Task: estimate the HSE06 ΔSCF on r²SCAN+rVV10 geometries result for a C atom (in C2H10HfN3; bonded to 3 H and N; one of 2 alike) of the adsorbed product of the step N-Hf(NH2)(NMe2)2* + NH3 → N-Hf(NH2)2(NMe2)* + HNMe2 (earlier: Hf(NMe2)4 binds at N-H and loses NMe2 as HNMe2, then NH3 replaces the grafted group's NMe2 with NH2, releasing HNMe2) on β-Si3N4(0001) with 6.0 NH2 and 6.0 NH per nm² (coverage 0.67 per nm²) (remark: not checked against measurements; the product may have lower forms).
Answer: core-level C 1s binding-energy shift (relative to C bonded to 3 H and N in gaseous Hf(NMe2)4) -1.87 eV

Q: What does r2SCAN give for delta′-NbN [P63/mmc] (r2SCAN structure)?
A: The product ρλ of resistivity and mean free path (constant mean free path, along a) is 28.5 ×10⁻¹⁶ Ω m², the product ρλ of resistivity and mean free path (constant mean free path, along c) is 20.0 ×10⁻¹⁶ Ω m² and the product ρλ of resistivity and mean free path (constant mean free path, from the conductivity's mean over directions) is 25.0 ×10⁻¹⁶ Ω m².

Task: estimate the ωB97M-V/SMD//B3LYP-D4 result for the second intermediate in the aqueous cleavage of the Si-O bond of Si(OH)2F-OSiH3 (a cluster model of SiO2) by acetic acid (3 further explicit waters, etchant at 1 mol/L, associative path; at this point: adduct).
Answer: Si-O Wiberg bond order (bond to the leaving group) 0.42, intrinsic atomic orbital charge on the central Si 1.93 e and intrinsic atomic orbital charge on the leaving O -0.85 e

Q: What does rev-vdW-DF2//r²SCAN+rVV10 give for the reaction O-H* + Ru(tmm)(CO)3 → O-Ru(CO)3(tmm·H)* (Ru(tmm)(CO)3 = tricarbonyl(trimethylenemethane)ruthenium) at a full inhibitor layer of acetic acid (bound by AcOH + OH* → C2H3O2* + H2O; 5.7 per nm²), less one molecule per cell, on w-CoO(0001) with a bridging OH density of 5.7 × 10¹⁴ cm⁻² (Co native oxide model) (slab cell with a surface area of 1.40 nm²) (remark: not checked against measurements; other bonds change too; this method nearly closes the oxide's gap)?
A: The reaction energy (from the separated reactants to the adsorbed products) is -0.70 eV.

Task: estimate the LAK + Landauer transport result for Ta-decorated Σ11 (113)[1$\bar{1}$0] STGB of FCC Rh (replacing Rh, 1.19 solute atoms per nm²) (remark: the same calculation in r2SCAN missed its lab check on pure metals' clean boundaries; the solute hardly binds there; the solute's site lies off the boundary plane; may not be converged).
Answer: specific resistance added to the clean boundary's 0.047 fΩ m², specific resistance 0.233 fΩ m², mean electron reflection probability 35.6 % and Landauer conductance per area 1.531 ×10¹⁵ S/m²

Q: What does harmonic transition-state theory on rev-vdW-DF2 give for MoO$_{2}$Cl$_{2}$* → MoOCl$_{2}$* + O* on Mo(110) precovered with 6.2 O/nm² (lateral cell area: 1.12 nm²) (remark: this method missed its lab check on clean surfaces' barriers; the layer rearranges into a higher form than its reference, and a lower one may exist; an adsorbed state may be short-lived; it may split as it lands)?
A: The log10 of the forward rate constant in s⁻¹ (200 °C) is 6.4, the log10 of the forward rate constant in s⁻¹ (300 °C) is 7.5 and the log10 of the forward rate constant in s⁻¹ (400 °C) is 8.4.

Task: estimate the HSE06 on r²SCAN geometries result for glide on (111) with slip vector 1/2[1$\bar{1}$0] in ZnTe [F$\bar{4}$3m, #216] (on the shuffle plane, electron density n$_{e}$ = 2×10²⁰ /cm³ (free carriers)) (remark: not checked against measurements).
Answer: unstable stacking fault energy (also relaxed sideways) 614 mJ/m²

Task: estimate the HSE06//r²SCAN+rVV10 result for the reaction H(g) → H(surface) on WZ-ZnO(10$\bar{1}$0) (clean surface + 8.9 H_ads per nm²) (A = 1.34 nm² per surface cell) (remark: not checked against measurements).
Answer: mean reaction energy (from zero up to this coverage) -2.58 eV

Q: What does binary-encounter-Bethe (BEB) theory on Hartree-Fock orbitals with an ωB97M-V threshold give for gaseous SiOFBr (name: bromofluorooxosilicon) (remark: not checked against measurements)?
A: The electron-impact ionization rate coefficient (Maxwellian electrons, kT = 2 eV) is 8.8e-17 m³/s, the electron-impact ionization rate coefficient (Maxwellian electrons, kT = 3 eV) is 9.7e-16 m³/s, the electron-impact ionization rate coefficient (Maxwellian electrons, kT = 5 eV) is 7.8e-15 m³/s and the electron-impact ionization rate coefficient (Maxwellian electrons, kT = 10 eV) is 4.7e-14 m³/s.

Task: estimate the HSE06 result for As on Si's site next to Mg on Si's site in alpha-quartz SiO2 [P3221] (charge 0, spin 1/2, about C1 symmetry, nucleus: Mg with 4 O at 1.81 to 1.92 Å, part of the defect, 1.9 Å from the atom with the most spin) (remark: HSE06, which gave the structure, may spread the hole too far).
Answer: quadrupole coupling eQVzz/h of ²⁵Mg -18.1 MHz, field-gradient asymmetry η 0.46, net spin on the atom (in its Voronoi cell) -0.008 electrons, net s spin on the atom (in its PAW sphere) -0.002 electrons, net p spin on the atom (in its PAW sphere) -0.003 electrons and net d spin on the atom (in its PAW sphere) -0.001 electrons

Task: estimate the rev-vdW-DF2 on r²SCAN+rVV10 geometries result for the reaction Sr-O + H2O → Sr-OH + H-O of one molecule with one Sr-O bond in vitreous SrTiO$_{3}$ (single typical site, bond length 2.59 Å, first shell of target Sr: 7 O, of leaving O: 1 Ti and 3 Sr, angles to the bond at O: 106°, 110°, 118°) (remark: not checked against measurements; a learned potential made the glass; other bonds change too; the search is unsure in glasses with a metal).
Answer: energy of the molecule beside the bond before it reacts (relative to the free gas and the empty glass) -0.07 eV

Task: estimate the r2SCAN result for Be$_{\mathrm{Si}}$ in 4H-SiC (at a hexagonal (h) Si lattice site, total spin moment 2 μB in the 0 charge state and 1 μB in the -1 charge state) (remark: the spin is unsure; such energies were too low in their lab check).
Answer: vertical emission energy if radiative (electron capture at charge 0) 2.19 eV and vertical photoionization energy (hole release from charge 0) 0.41 eV

Q: What does rev-vdW-DF2 give for the TiSi(210) surface reaction SiClN(CH$_{3}$)$_{2}$* → SiN(CH$_{3}$)$_{2}$* + Cl* (Si-terminated slab, cell edges b < c < a) (remark: not checked against measurements)?
A: The reaction energy (each species adsorbed separately) is -0.06 eV.

Q: What does transition-state theory on HSE06-D3(BJ)//r²SCAN+rVV10 give for the etch step (*Ge)GeCl3 + Cl(g) → *Ge• + GeCl4(g) (Cl• breaking the last Ge-Ge back bond; once the site has reacted with 2 Cl2) on Si$_{0.5}$Ge$_{0.5}$(100)-(2×1), with one Cl on each dimer atom (initial coordination shell of one Ge at the site: 3 Cl at 2.17, 2.17 and 2.18 Å, 1 Ge at 2.57 Å, supercell area 1.22 nm²) (remark: this method missed its lab check on barriers; a lower path may exist; includes the strain of a crowded layer; one random arrangement of the alloy; semilocal DFT tends to lower or remove radicals' barriers)?
A: The log10 of the rate constant of crossing the barrier in s⁻¹ (from the adsorbed state, 25 °C) is 4.4, the log10 of the rate constant of crossing the barrier in s⁻¹ (from the adsorbed state, 250 °C) is 7.8 and the log10 of the rate constant of crossing the barrier in s⁻¹ (from the adsorbed state, 600 °C) is 9.6.

Q: What does PBEsol ΔSCF on HSE06 geometries give for a Si atom (bonded to 1 H at 1.47 Å and 3 O at 1.59 to 1.69 Å; bonded to the added H; 0.1 Å into the amorphous Al2O3 from the interface) at an O vacancy with added H (charge +1; 0.3 Å into the amorphous Al2O3 from the interface) in a stack of a-Al$_{2}$O$_{3}$-coated a-SiO$_{2}$ (remark: atoms' shifts narrowly missed their lab check; one small model of the interface; includes a wider rearrangement of the stack; the frozen core made Si's shifts 12% too large in test molecules)?
A: The core-level Si 2p binding-energy shift (relative to the same atom without the defect) is 0.59 eV, the initial-state part of the Si 2p shift (relative to the same atom without the defect) is 0.67 eV and the final-state (screening) part of the Si 2p shift (relative to the same atom without the defect) is -0.08 eV.

Q: What does rev-vdW-DF2 give for CH$_{3}$C(C)CHC(C)CH$_{3}$(a) → CH$_{3}$C(C)CH(a) + CH$_{3}$CC(a) on the ruthenium (0001) surface?
A: The C-C distance in the transition state (breaking bond) is 2.09 Å, the magnitude of the transition state's imaginary frequency (rigid slab) is 371 cm-1, the net Bader charge on the adsorbate in the transition state is -1.14 e and the zero-point correction to the forward barrier is -0.10 eV.

Task: estimate the r²SCAN+rVV10 result for one Y atom on free-standing monolayer 1T-PtS2 with one S vacancy in the upper face (remark: not checked against measurements; a trap on the path costs more to leave; from below, a trap on the path costs more to leave).
Answer: barrier to pass through the sheet from where it lands (from above) 1.70 eV and barrier to pass through the sheet from where it lands (from below) 1.14 eV

Task: estimate the rev-vdW-DF2 result for the reaction CH2CH* → C2H2* + H* on Ir(111) (remark: this method missed its lab check).
Answer: activation barrier from the adsorbed reactant 0.32 eV

Q: What does HSE06 on r²SCAN geometries give for an O atom (bonded to 4 In; 3.73 Å from the defect) at an O vacancy holding two H (charge 0; as two H on metals; the missing O was bonded to 4 In; nearest metals In at 2.0 Å, In at 2.2 Å, In at 2.3 Å, In at 2.6 Å and In at 3.7 Å) in amorphous-phase In$_{2}$O$_{3}$ (remark: such values missed their lab check; a learned potential made the glass)?
A: The quadrupole coupling C_Q of ¹⁷O is -3.15 MHz.

Q: What does PBEsol give for vacancies created by randomly removing Si atoms in LuSi [Cmcm, #63] (defect-to-lattice-site ratio 6.2:100, corresponding to 12% of the silicon positions)?
A: The typical distance from Si to the nearest Si is 2.45 Å, the typical distance from Si to the nearest Lu is 2.83 Å and the typical distance from Lu to the nearest Lu is 3.43 Å.

Q: What does B3LYP-D4/C-PCM with no outer waters give for the [Mn(NH$_{3}$)$_{4}$(H$_{2}$O)$_{2}$]3+ cation in aqueous media (oct., mult. = 5)?
A: The O-H bond length of the most positive H is 0.971 Å, the zero-point energy is 537.0 kJ/mol and the coordination number of Mn is 6.

Q: What does r²SCAN on HSE06 geometries give for the Al$_{\mathrm{Hf}}$–V$_{\mathrm{O}}$ pair in HfZrO$_{4}$ [Pc, #7] (polar orthorhombic phase, Hf and Zr in alternate (001) planes, charge +2, spin 1/2, on the O site with 2 Hf and 2 Zr at a mean 2.19 Å, about C1 symmetry, nucleus: O with 1 Al at 1.96 Å, 1 Hf at 2.05 Å and 1 Zr at 2.19 Å, 2.39 Å from the atom with the most spin) (remark: in a test radical the isotropic part was over 25% off the all-electron value)?
A: The isotropic ¹⁷O hyperfine coupling a is -45.5 MHz and the axial ¹⁷O hyperfine coupling b (A∥ = a + 2b) is -33.6 MHz.

Task: estimate the transition-state theory on rev-vdW-DF2//r²SCAN+rVV10 (no better than guessing on published processes) result for the initial uptake of MoCl5 with no inhibitor on clean Co(0001) compared with amorphous SiO$_{2}$ with an OH density of 4.1 nm⁻² (p$_{precursor}$ = 10 Pa) (remark: this method missed its lab check on sticking probabilities; first steps on ideal surfaces, not a film's selectivity; one patch of a glass that a learned potential made; the slab has a lower form; this approach missed its lab check on selectivity; uptake on Co(0001) may be too high; uptake on SiO2 may be too low).
Answer: log10 of the uptake rate on Co(0001) over that on SiO2 (250 °C) 2.0, log10 of the uptake rate on Co(0001) over that on SiO2 (400 °C) 2.5 and log10 of the uptake rate on Co(0001) over that on SiO2 (550 °C) 2.8

Task: estimate the ωB97X-D3(BJ) result for the product complex of the gas-phase protolysis Mo(CH2CHCH2)Cp(CO)2 + HCl → MoCpCl(CO)2 + CH3CHCH2 (singlet state).
Answer: Mo-C distance (bond that the reaction breaks) 2.27 Å, Mo-C Mayer bond order (bond that the reaction breaks) 1.34, H-Cl distance (bond that the reaction breaks) 4.82 Å, H-Cl Mayer bond order (bond that the reaction breaks) 0.00, Mo-Cl distance (bond that the reaction forms) 2.48 Å and Mo-Cl Mayer bond order (bond that the reaction forms) 0.90

Q: What does ωB97M-V/SMD//B3LYP-D4 give for the second transition state in the aqueous cleavage of the Ge-Ge bond of GeH(SiH3)2-GeH3 (a cluster model of SiGe) by OH⁻ (3 further explicit waters, etchant at 1 mol/L, direct path with no adduct; at this point: H transfer)?
A: The intrinsic atomic orbital charge on the central Ge is 0.48 e and the intrinsic atomic orbital charge on the leaving Ge is -0.04 e.

Task: estimate the PBEsol on HSE06 geometries result for the C$_{\mathrm{O}}$–F$_{\mathrm{O}}$ pair in baddeleyite-type HfO$_{2}$ (charge 0, spin 1/2, on the O site with 4 Hf at a mean 2.20 Å and the O site with 3 Hf at a mean 2.08 Å, about C1 symmetry, nucleus: O with 3 Hf at 2.04 to 2.16 Å, 2.99 Å from the atom with the most spin) (remark: this charge is never the stable one).
Answer: isotropic ¹⁷O hyperfine coupling a -3.81 MHz, axial ¹⁷O hyperfine coupling b (A∥ = a + 2b) -3.82 MHz, quadrupole coupling eQVzz/h of ¹⁷O -0.57 MHz and net spin on the atom (in its Voronoi cell) 0.027 electrons

Q: What does PBEsol on HSE06 geometries give for V$_{\mathrm{O}}$ in sinoite (Si$_{2}$N$_{2}$O) (charge -1, spin 1/2, about C1 symmetry, nucleus: Si with 3 N at 1.79 to 1.83 Å and 1 Si at 2.38 Å, 2.38 Å from the atom with the most spin)?
A: The net spin on the atom (in its Voronoi cell) is 0.248 electrons.

Task: estimate the r²SCAN on HSE06 geometries result for Cu$_{\mathrm{Ga}}$ in wurtzite GaN (charge +1, spin 3/2, about C3v symmetry, nucleus: Ga with 4 N at 1.94 to 1.96 Å, 6.37 Å from the atom with the most spin, mean of 6 alike) (remark: the sign means little, as η is near 1).
Answer: quadrupole coupling eQVzz/h of ⁶⁹Ga 2.19 MHz

Q: What does RPBE on rescaled PBEsol geometries give for the (320) surface of RuAl [Pm-3m] (unreconstructed, vicinal to (110), lowest-energy edge termination in PBEsol at midway chemical potentials, whose least coordinated atom is Al with 8 neighbours, with 0.5 more Al atoms per period than the crystal and its terraces would have) (remark: not checked against measurements)?
A: The surface energy (chemical potentials midway between the pure elements' limits) is 1.90 J/m2.

Q: What does ωB97M-V//ωB97X-D3(BJ) give for H atom loss from gaseous MoH$_{6}$ to form MoH$_{5}$ (remark: not checked against measurements)?
A: The bond dissociation energy at 0 K is 2.54 eV.

Task: estimate the ωB97M-V/SMD//B3LYP-D4 with 12 explicit outer waters result for the aqueous equilibrium C4H15N3²⁺ ⇌ C4H14N3⁺ + H⁺ (ligand, in any protonation state: diethylenetriamine) (remark: the method's mean absolute error on like measurements is 1.1 log units).
Answer: pKa at 25 °C 8.5 and standard Gibbs energy of reaction at 25 °C 48.8 kJ/mol

Task: estimate the r2SCAN result for an O atom (bonded to 3 In and 1 Ga; to 2 In and 1 Ga without the defect; 2.93 Å from the defect) at interstitial H (charge -1; as H on metal; nearest metals In at 1.8 Å, In at 1.9 Å, Ga at 3.1 Å, Ga at 3.3 Å and In at 3.3 Å) in amorphous In-Ga-Zn oxide (In:Ga:Zn = 10:1:1) (remark: such values missed their lab check; a learned potential made the glass; usually not the lowest form at this charge; includes a lasting rearrangement of the glass).
Answer: quadrupole coupling C_Q of ¹⁷O 3.17 MHz and field-gradient asymmetry η 0.85